Computed values

crystal, symmetry, system, functional, E_form [eV]
Ca4PAsBr2, P2/m, "neutral Ca vacancy (next to 1 As, 3 Br and 2 P), 32-atom cell, from the pure elements", PET-OMat-S (machine-learned potential), 4.38